Computed values

When KLi3GeO4 (P-1) (-1% biaxial strain in the (001) plane) is calculated with GGA-PBEsol, the longest distance from Ge to its first shell of neighbours is 1.845 Å and the strain normal to the (001) plane is 0.604 %.
We ran GGA-PBEsol on Y2Ni8GaAl (Cmmm) (+1% biaxial strain in the (010) plane) and found that its lattice constant a is 4.980 Å, its lattice constant b is 8.286 Å, its lattice constant c is 8.010 Å, its density is 7.476 g/cm³, its mean distance to the nearest neighbour is 2.479 Å and its shortest distance from Al to its first shell of neighbours is 2.417 Å.
We ran r²SCAN on orthorhombic Al3B5N8 (Pmm2) (under 2 GPa) and found that its mean electron mass is 0.74 electron masses.
When antifluorite disodium selenide (Fm-3m) (+2% (110) biaxial strain, out-of-plane dimension fixed) is calculated with PET-OMat-S (machine-learned potential), the energy relative to the unstrained cell is 3.994 meV/atom and the mean in-plane stress, positive in tension is 1.078 GPa.
We ran RPBE+D3 on 8H-ZnS (P63mc) (-1.5% biaxial strain in the (10-10) plane, other dimensions held) and found that its mean electron mass is 0.19 electron masses. When unstrained ZnS (phase not stated) is measured, the electron mass is 0.28 m_e (at Γ).
We ran r²SCAN on Ti (R-3m) and found that its calculated band gap is 0.00 eV. When Ti (hexagonal) is measured, the band gap is 0 eV (a metal, no gap).
When CsCl-type ScAl (-2.4% (001) biaxial strain) is calculated with LDA, the volume is 18.0 Å³ per atom.
We ran LDA on PbAu2ZrSe4 (Imm2) and found that its density of states within about 0.2 eV of the Fermi level is 0.259 states/eV per atom.
When monoclinic Pb2ZrSnO6 (Cm) (+2.4% (001) biaxial strain) is calculated with HSE06@PBE (remark: doubtful: the step to a band edge, which was taken from another method's bands, may not hold here), the calculated band gap is 3.66 eV.
When zinc-blende germanium carbide (F-43m) is calculated with r²SCAN (remark: without LO-TO splitting), the top optical phonon is 672 cm⁻¹.
When monoclinic W2MoS5Se (Cm) is calculated with GFN1-xTB (tight binding), the calculated smallest direct gap is 2.102 eV.
We ran r²SCAN on tetragonal LuMn2Si2 (I4/mmm) and found that its volume is 15.2 Å³ per atom.